Calculated properties

formula  symmetry  theory  result
cesium manganese rhodium hydride (Cs2MnRhH6)  #12  DFT (r2SCAN)  maximum local moment m_max 3.48 Bohr magnetons; magnetization 0.26 T; lowest energy among non-FM spin configurations, referenced to FM 2 meV per magnetic atom
SrP2O3N2  #8  DFT-PBE  magnetic moment per atom 0.00 μB/atom
Ca3AgOsO6  R-3c  r2SCAN with spin-orbit coupling, self-consistent  K (self-consistent r2SCAN+SOC) 12.56 MJ/m³; magnetocrystalline anisotropy energy (MAE) per magnetic atom from self-consistent r²SCAN calculations 11.096 meV
Ge4Te3Se  #160  r2SCAN+rVV10  volume 26.4 Å³ per atom
P2O5  Cm  r2SCAN+rVV10  mean refractive index change per unit pressure 12.30 10⁻³ per GPa; maximum stress-optic coefficient 6.13 per TPa; maximum M_2 (longitudinal acoustic mode) 7.56 10⁻¹⁵ s³/kg; max. Brillouin FOM (n⁷p²/ρv) 164 10⁻⁹ m² s/kg
silver bismuth tin selenide (AgBiSn2Se4)  #160  HSEsol  calculated minimum direct energy gap 0.28 eV; crystal density 7.13 g/cc; energy relative to competing phases 31 meV/atom
spinel CdRh2O4  -  DFT (r2SCAN)  crystal density 7.46 g/cc; energy relative to competing phases -52 meV/atom; cohesive energy 4.38 eV per atom
BiCuSCl2  #63  vdW-DF3-opt2  crystal density 5.78 g/cc; energy relative to competing phases 9 meV/atom
BaMn2(PO4)2  #148  r2SCAN+U  volume 12.7 Å³ per atom
δ-NiIn  #221  derived from the RPA on formation and cohesion (on PBEsol's orbitals)  RPA formation energy of the compound per In atom -0.29 eV
europium cobalt carbide (EuCoC2)  #38  r2SCAN+U  energy of the trivalent state relative to the divalent state 0.01 eV per ion; relative volume decrease for the 2+ → 3+ valence transition 8.7 %
platinum rhodium silicide (Pt2RhSi)  #12  DFT (r2SCAN)  shear modulus 70 GPa; Young's modulus E 191 GPa